Task: estimate the B3LYP-D4/C-PCM result for the second transition state in the aqueous cleavage of the Si-C bond of Si(NH2)3-CH2SiH3 (a cluster model of SiCN) by water (3 further explicit waters, in pure water, associative path; at this point: Si-O forms and 2 H transfers).
Answer: length of the Si–C bond to the leaving group 1.912 Å, unsigned wavenumber of the imaginary mode 98 cm-1, Si-O distance (forming bond) 2.540 Å and angle between the incoming and leaving groups at the reaction center 79 deg

Q: What does r2SCAN with HSE06 band edges give for Pd on the La site in hexagonal La₂O₃ (remark: less sure for a partly filled d or f shell; r2SCAN misplaces the host's 4f levels; the host's gap may be too narrow)?
A: The (-1/+1) transition level above the valence band is 1.49 eV, the (-1/+1) transition level below the conduction band is 3.79 eV, the (-3/-1) transition level above the valence band is 3.28 eV and the (-3/-1) transition level below the conduction band is 2.01 eV.

Task: estimate the r2SCAN meta-GGA result for a Zn atom (bonded to 4 O; 2.34 Å from the defect) at an O vacancy holding one H (charge +1; as H on metal; the missing O was bonded to 1 In and 3 Zn; nearest metals In at 1.9 Å, Zn at 2.0 Å, Zn at 2.0 Å, Zn at 2.3 Å and Zn at 3.4 Å) in amorphous indium zinc oxide with an atomic In:Zn ratio of 1:3 (remark: such values missed their lab check; a learned potential made the glass; includes a lasting rearrangement of the glass).
Answer: QCC C_Q for Zn-67 23.4 MHz and EFG asymmetry parameter η 0.11

Q: What does HSE06 hybrid DFT give for Mo on the Ga site in beta-Ga₂O₃ [C2/m] (global-minimum configuration found for each charge state) (remark: not checked against measurements)?
A: The lowest eigenvalue of the elastic dipole tensor in charge state +3, with the Fermi level at the VBM (positive for lattice expansion) is 6.1 eV, the median eigenvalue of Pij for q = +3 and EF = Ev (positive = lattice expansion) is 10.9 eV and the largest principal elastic dipole component, q = +3, Fermi level referenced to and set at the VBM (positive sign for lattice dilation) is 12.0 eV.

Task: estimate the rev-vdW-DF2 result for TiI adsorbed on Si-terminated TiSi(210) (axes b < c < a).
Answer: q_Bader(ads) 0.35 e, ΔWF on adsorption, 0.97 nm² per adsorbate -0.17 eV and harmonic ν_max of the adsorbate 267 cm-1

Q: What does r2SCAN meta-GGA give for B at an interstitial site in diamond cubic Si (lowest-energy structure on the migration pathway) (remark: this method missed its lab check)?
A: The lowest eigenvalue of the elastic dipole tensor in charge state -1, with the Fermi level at the VBM (positive for lattice expansion) is -7.2 eV, the median eigenvalue of Pij for q = -1 and EF = Ev (positive = lattice expansion) is -6.4 eV and the largest principal elastic dipole component, q = -1, Fermi level referenced to and set at the VBM (positive sign for lattice dilation) is 14.8 eV.

Q: What does r2SCAN meta-GGA give for Cu substituting for Al at the Σ3 (111)[11̄0] symmetric tilt grain boundary in RhAl with the CsCl structure (one solute per 0.61 nm² of GB, occupying the most loosely packed Al site) (remark: not checked against measurements)?
A: The ΔE_seg from a substitutional site in bulk RhAl (negative = attractive) is -0.24 eV.

Q: What does r2SCAN meta-GGA give for a Zn atom (bonded to 4 O at 1.89 to 2.01 Å) in amorphous In-Ga-Zn oxide (In:Ga:Zn = 2:1:2) (defect-free, quenched sample 1) (remark: such values missed their lab check; a learned potential made the glass)?
A: The QCC C_Q for Zn-67 is 25.3 MHz and the EFG asymmetry parameter η is 0.83.

Q: What does rev-vdW-DF2//r2SCAN+rVV10 give for the reaction HI(g) → I(surface) + 1/2 H2(g) on initially clean Ir(111) after adsorption of 1.3 I atoms per nm² (simulation cell with a 0.76 nm² cross-section parallel to the surface) (remark: r2SCAN+rVV10 missed its lab check)?
A: The average reaction energy from zero to this coverage is -1.98 eV.

Q: What does HSE06 on r2SCAN+rVV10 geometries give for Si-alloyed polar Pca2₁ ZrO₂ with Si on 6.25% of cation sites (film constrained in plane to the (111) net of the polar phase, biaxially strained by -1%, own lowest-energy orientation, alloy modeled by one Zr₃₀Si₂O₆₄ SQS) (remark: not checked against measurements)?
A: The calculated band gap (counting any defect levels) is 5.46 eV.

Task: estimate the RPBE//r2SCAN+rVV10 result for the reaction O-H* + Si(OEt)4 → O-Si(OEt)3* + EtOH (first ligand exchange) on amorphous InGaZnO₄ surface bearing 6.9 OH groups per nm² (cell cross-section 1.16 nm² parallel to the surface) (remark: r2SCAN+rVV10 missed its lab check on barriers; a more strongly bound state lies off this path; one patch of a glass that a learned potential made).
Answer: surface reaction barrier from the adsorbed reactant, E_act 1.18 eV

Task: estimate the r2SCAN+rVV10 result for the ligand transfer O* + Hacac → O-H* + acac*, which hands acac to a top Ti atom (originally bonded to 5 O) on (110) face of rutile TiO₂ without adsorbates (simulation cell with a 1.15 nm² cross-section parallel to the surface) (remark: not checked against measurements; sensitive to the slab's thickness).
Answer: forward activation barrier starting from the adsorbed reactant 0.38 eV, saddle-point energy relative to the separated reactants -1.31 eV, activation energy of the reverse reaction 0.96 eV and largest cumulative energy rise between any state and a later one on the reaction pathway 0.38 eV

Task: estimate the rev-vdW-DF2//r2SCAN+rVV10 result for the etch step (*O)SiCl3 + HCl(g) + H2O(g) → *OH + H2O(g) + SiCl4(g) (HCl breaking the last Si-O back bond, with H2O as the proton's relay; once the site has reacted with 2 HCl) on OH-functionalized amorphous SiO₂ at 4.1 OH/nm² (Si site, starting coordination 1 O (1.61 Å) + 3 Cl (2.01, 2.03, 2.04 Å), rupture of the 1.61 Å bond, lateral cell area 1.45 nm²) (remark: not checked against measurements; one patch of a glass that a learned potential made; one site of one small amorphous model; the surface is metastable, as it has a lower form).
Answer: E(separated products) − E(separated reactants) 0.20 eV, final-state energy relative to the separated reactants (products still adsorbed) -0.37 eV and total desorption energy of the two gaseous products 0.57 eV

Q: What does PBEsol + Landauer transport give for interstitial C at the asymmetric 48.9° grain boundary (1 -4 0)/(-10 -2 7) (Σ51) in bcc Mo (site ranked 2 of 123 from the most stable by a learned potential, 0.81 solute atoms per nm²) (remark: the same calculation in r2SCAN missed its lab check on pure metals' clean boundaries)?
A: The change in specific resistance relative to the clean grain boundary is -0.035 fΩ m², the areal resistance is 0.947 fΩ m², the average electron reflection coefficient, incident from the (1 4̄ 0) grain is 55.4 %, the average electron reflection coefficient, incident from the (1̄0 2̄ 7) grain is 53.1 % and the areal Landauer conductance is 0.5730 ×10¹⁵ S/m².

Task: estimate the PBEsol ΔSCF on r2SCAN geometries result for an added Al atom (bonded to 2 N at 1.98 to 2.29 Å, 2 Ti at 2.98 to 3.10 Å and 2 Zr at 2.99 to 3.12 Å; in the electrode's outer plane that the polarization points towards) at Al on Ti's site (in the electrode's outer plane that the polarization points towards) in a stack of TiN(111)/orthorhombic Hf₀.₅Zr₀.₅O₂/TiN(111) stack (remark: atoms' shifts narrowly missed their lab check; one small model of the interface; includes a wider rearrangement of the stack; atoms move off their sites; the stack's own moments are left out; the oxide's binding energies are probably too high).
Answer: Al 2p binding energy relative to the Fermi level, calibrated to one measured line 73.51 eV

Task: estimate the PBEsol + Boltzmann transport with a constant mean free path result for cubic TaN (crystal structure from r2SCAN) (remark: not checked against measurements; the lattice has imaginary phonons at 295 K in one or more functionals).
Answer: transverse orbital magnetoresistance Δρ/ρ at Bλ = 100 T nm (averaged over three axes) 1.6 %, transverse orbital magnetoresistance Δρ/ρ at Bλ = 1000 T nm (averaged over three axes) 26 %, relative resistivity change from orbital motion in a longitudinal magnetic field, averaged over three axes at Bℓ = 100 T nm 0.36 % and relative resistivity change from orbital motion in a longitudinal magnetic field, averaged over three axes at Bℓ = 1000 T nm 6.1 %